| Crystal | Space group | Case | Theory | Remark | E_surf [J/m2] |
|---|---|---|---|---|---|
| Ru2CoAl3 | P4/nmm | (100) surface, 10.4 Å film | DFT (r2SCAN) | doubtful: it includes the strain energy of another functional's geometry | 2.49 |
| Sr5Ga2(001) surface | C2/c, No. 15 | 8.1-Å-thick slab | r2SCAN+D3(BJ) | - | 0.65 |
| Rh4Co(110) surface | I4/m, No. 87 | 4.2-Å-thick slab | r2SCAN+rVV10 | doubtful: it includes the strain energy of another functional's geometry | 2.91 |
| Nb2CSb(11-20) surface | R-3m, No. 166 | 9.8-Å-thick slab | DFT-PBEsol | - | 2.13 |